Simulation summary

crystal & symmetry & method & ΔH_f [eV atom⁻¹] \\
\hline
Cr3Si-type NiV3 & - & DFT-r2SCAN & -0.2 \\
La4MgZn3 & Pmmm & DFT-r2SCAN & -0.3 \\